DFT results

Task: estimate the r2SCAN molecular dynamics result for one impact of a neutral 8 eV He atom on W(100) without adsorbates (normally incident, aimed 1.87 Å from a top-layer W atom and 0.60 Å from one 1.5 Å deep, substrate temperature 0 K, depths relative to the highest substrate atom, negative above it) (remark: one trajectory, not a mean).
Answer: projectile d_NN (t = 21.7 fs) 1.41 Å, projectile d_NN (t = 27.3 fs) 1.76 Å, projectile d_NN (t = 37.7 fs) 1.92 Å, projectile d_NN (t = 45.8 fs) 2.59 Å, projectile d_NN (t = 49.5 fs) 2.86 Å and projectile d_NN (t = 56.5 fs) 3.56 Å

Q: What does r2SCAN molecular dynamics give for one impact of a neutral 5 eV O atom on restructured bare β-Si3N4(0001) surface (θ = 0° from the surface normal, impact parameter b = 1.78 Å (N, depth 0.8 Å) and 0.46 Å (Si, depth 1.9 Å), T_slab = 0 K, depth = 0 at the topmost host atom, negative above) (remark: one trajectory, not a mean)?
A: The projectile d_NN (t = 54.7 fs) is 1.59 Å, the projectile d_NN (t = 68.2 fs) is 1.41 Å, the projectile d_NN (t = 82.1 fs) is 1.69 Å, the projectile d_NN (t = 103.3 fs) is 1.48 Å, the projectile d_NN (t = 165 fs) is 1.48 Å and the projectile d_NN (t = 207.1 fs) is 1.44 Å.

Task: estimate the r2SCAN molecular dynamics result for one impact of a neutral 25 eV Ar atom on Br-terminated Si(100)-(2×1) (one Br per dimer atom) (normally incident, offset 0.1 Å from the centre of the widest interatomic gap at the top, straight-line path 1.90 Å from one Si 1.2 Å below the top and 0.15 Å from a second Si 2.5 Å below the top, T_s = 0 K, depth positive into the host from its highest atom, negative above) (remark: one trajectory, not a mean).
Answer: projectile d_NN (t = 1.2 fs) 3.89 Å, projectile d_NN (t = 7.1 fs) 3.43 Å, projectile d_NN (t = 13 fs) 3.04 Å, projectile d_NN (t = 19 fs) 2.76 Å, projectile d_NN (t = 25.1 fs) 2.62 Å and projectile d_NN (t = 31.4 fs) 2.66 Å

Q: What does r2SCAN molecular dynamics give for one impact of a neutral 15 eV Ar atom on bare a-InGaZnO4 (θ = 0°, aim point 0.1 Å from the topmost In atom, impact parameters 1.69 Å to O at the top and 0.10 Å to In at 1.2 Å below the top, T = 0 K, depth positive below the host's topmost atom and negative above) (remark: one trajectory, not a mean; a learned potential made the glass)?
A: The projectile d_NN (t = 54.1 fs) is 2.50 Å, the projectile d_NN (t = 66.8 fs) is 2.89 Å and the projectile d_NN (t = 79.3 fs) is 3.63 Å.

Q: What does r2SCAN molecular dynamics give for one impact of a neutral 25 eV Ar atom on fluorinated monoclinic HfO2(-111), with 18.3 F per nm², after adding 6.1 HF per nm² (θ = 0° from the surface normal, impact parameter b = 1.12 Å (H, depth 2.2 Å) and 0.58 Å (O, depth 2.9 Å), T_slab = 0 K, depth = 0 at the topmost host atom, negative above) (remark: one trajectory, not a mean)?
A: The projectile d_NN (t = 1.2 fs) is 3.26 Å, the projectile d_NN (t = 7.1 fs) is 2.92 Å, the projectile d_NN (t = 13 fs) is 2.71 Å, the projectile d_NN (t = 18.9 fs) is 2.65 Å, the projectile d_NN (t = 24.9 fs) is 2.76 Å and the projectile d_NN (t = 30.8 fs) is 2.61 Å.

Task: estimate the r2SCAN molecular dynamics result for one impact of a neutral 25 eV Ar atom on SiO2(101) (α-cristobalite) with single silanols at 4.9 nm⁻² (incident along the normal, aimed at a point 0.1 Å from the highest Si atom, on a line that passes 0.87 Å from O at the top and 1.68 Å from H 0.1 Å above the top, slab at 0 K, depths below the host's highest atom, negative above it) (remark: one trajectory, not a mean).
Answer: projectile d_NN (t = 1.2 fs) 3.31 Å, projectile d_NN (t = 7.1 fs) 2.69 Å, projectile d_NN (t = 13 fs) 2.11 Å, projectile d_NN (t = 20.4 fs) 1.72 Å, projectile d_NN (t = 28.4 fs) 2.16 Å and projectile d_NN (t = 39.4 fs) 1.90 Å